Simulation summary

Formula; Symmetry; Case; Functional; Remark; Result
quartz (SiO2); P3221; F_O defect, net spin 0 μB at charge +1 and 1 μB at charge 0; r²SCAN; "one charge is never the lowest (negative U); one vibration describes it poorly; such barriers missed their lab check, and real ones can be far lower"; classical h⁺ capture barrier (CCD curve crossing, q_initial = 0) 0.58 eV
β-Ga2O3; -; N_O defect, on the O site with 3 Ga neighbours at a mean 1.91 Å, net spin 1 μB at charge +2 and 0 μB at charge +1, in a metastable form at charge +1; HSE06; "the host also self-traps holes; from an extrapolated curve; such barriers missed their lab check, and real ones can be far lower"; classical h⁺ capture barrier (CCD curve crossing, q_initial = +1) 0.01 eV
4H-SiC; -; Pt_i defect, net spin 1 μB at charge +1 and 0 μB at charge 0; HSE06; such barriers missed their lab check, and real ones can be far lower; "classical e⁻ capture barrier (CCD curve crossing, q_initial = +1) 0.93 eV; non-radiative electron-capture barrier by Marcus theory, starting from charge state +1 1.10 eV; classical h⁺ capture barrier (CCD curve crossing, q_initial = 0) 0.56 eV; Marcus barrier for hole capture in charge state 0 0.12 eV"
m-HfO2; -; Mo_i defect, net spin 1 μB at charge +3 and 2 μB at charge +2, in a metastable form at charge +3; HISS; such barriers missed their lab check, and real ones can be far lower; "classical e⁻ capture barrier (CCD curve crossing, q_initial = +3) 1.61 eV; non-radiative electron-capture barrier by Marcus theory, starting from charge state +3 1.48 eV"
monoclinic indium gallium zinc oxide (InGaZnO4); P2/m; nearest-neighbor H_i–Sn_Ga pair, with its cations ordered, net spin 1 μB at charge +1 and 0 μB at charge 0, in a metastable form at charge +1; r²SCAN; "one charge is never the lowest (negative U); the pair isn't bound at some charges; the carrier changes its orbital on the way; such barriers missed their lab check, and real ones can be far lower"; "classical e⁻ capture barrier (CCD curve crossing, q_initial = +1) 0.01 eV; non-radiative electron-capture barrier by Marcus theory, starting from charge state +1 0.04 eV; Marcus barrier for hole capture in charge state 0 0.07 eV"
monoclinic hafnium zirconium oxide (HfZrO4); Pc; Co_Hf defect, net spin 2 μB at charge +1 and 3 μB at charge 0, in a metastable form at charge 0; HSE06; "the same atoms are lower as another defect; the carrier changes its orbital on the way; a real capture probably passes through an excited state; the host also self-traps holes; from an extrapolated curve; such barriers missed their lab check, and real ones can be far lower"; classical h⁺ capture barrier (CCD curve crossing, q_initial = 0) 0.05 eV
zinc-blende InP; -; V_P defect, net spin 0 μB at charge +1 and 1 μB at charge 0; r²SCAN; "one charge is never the lowest (negative U); one vibration describes it poorly; such barriers missed their lab check, and real ones can be far lower"; "classical e⁻ capture barrier (CCD curve crossing, q_initial = +1) 0.06 eV; non-radiative electron-capture barrier by Marcus theory, starting from charge state +1 0.05 eV; classical h⁺ capture barrier (CCD curve crossing, q_initial = 0) 0.40 eV; Marcus barrier for hole capture in charge state 0 0.10 eV"
BN; F-43m; O on N's site, net spin 1 μB at charge 0 and 0 μB at charge -1; HISS; "one charge is never the lowest (negative U); such barriers missed their lab check, and real ones can be far lower"; "classical e⁻ capture barrier (CCD curve crossing, q_initial = 0) 0.31 eV; non-radiative electron-capture barrier by Marcus theory, starting from charge state 0 0.14 eV; Marcus barrier for hole capture in charge state -1 2.35 eV"
hexagonal GaN; -; Pt_Ga defect, net spin 2 μB at charge -1 and 1 μB at charge -2; HSE06; "the carrier changes its orbital on the way; from an extrapolated curve; such barriers missed their lab check, and real ones can be far lower"; classical h⁺ capture barrier (CCD curve crossing, q_initial = -2) 2.31 eV
monoclinic ZrO2; P21/c; Te on O's site, on the O site with 4 Zr neighbours at a mean 2.21 Å, net spin 0 μB at charge +6 and 1 μB at charge +5; HSE06; "it has rearranged away from the named sites; one charge is never the lowest (negative U); an unsure charge correction; one vibration describes it poorly; such barriers missed their lab check, and real ones can be far lower"; "classical e⁻ capture barrier (CCD curve crossing, q_initial = +6) 1.81 eV; non-radiative electron-capture barrier by Marcus theory, starting from charge state +6 0.45 eV"
β-Si3N4; P63/m; N_Si defect, net spin 1 μB at charge 0 and 0 μB at charge -1, in a metastable form at charge -1; HISS; "from an extrapolated curve; such barriers missed their lab check, and real ones can be far lower"; classical h⁺ capture barrier (CCD curve crossing, q_initial = -1) 1.60 eV
wurtzite AlN; P63mc; interstitial C, net spin 1 μB at charge -1 and 0 μB at charge -2, in a metastable form at charge -1; DD-r2SCAN; such barriers missed their lab check, and real ones can be far lower; "classical e⁻ capture barrier (CCD curve crossing, q_initial = -1) 0.15 eV; non-radiative electron-capture barrier by Marcus theory, starting from charge state -1 0.15 eV"
α-Al2O3; -; H_i defect, net spin 0 μB at charge +1 and 1 μB at charge 0; DD-r2SCAN; "one charge is never the lowest (negative U); one vibration describes it poorly; from an extrapolated curve; such barriers missed their lab check, and real ones can be far lower"; "classical e⁻ capture barrier (CCD curve crossing, q_initial = +1) 0.26 eV; non-radiative electron-capture barrier by Marcus theory, starting from charge state +1 0.13 eV"
zinc-blende GaAs; -; Ti_Ga defect, net spin 1 μB at charge 0 and 2 μB at charge -1; r²SCAN; "one charge would lose its carrier to a band; such barriers missed their lab check, and real ones can be far lower"; "classical e⁻ capture barrier (CCD curve crossing, q_initial = 0) 0.04 eV; non-radiative electron-capture barrier by Marcus theory, starting from charge state 0 0.04 eV"
zinc-blende SiGe; F-43m; Rh on Si's site, an ordered alloy, net spin 1 μB at charge 0 and 0 μB at charge -1; HISS; "the same atoms are lower as another defect; from an extrapolated curve; such barriers missed their lab check, and real ones can be far lower"; "classical e⁻ capture barrier (CCD curve crossing, q_initial = 0) 0.07 eV; classical h⁺ capture barrier (CCD curve crossing, q_initial = -1) 1.02 eV"
wurtzite ZnO; -; Ag_Zn defect, net spin 2 μB at charge +1 and 1 μB at charge 0; HSE06; "from an extrapolated curve; such barriers missed their lab check, and real ones can be far lower"; classical e⁻ capture barrier (CCD curve crossing, q_initial = +1) 1.16 eV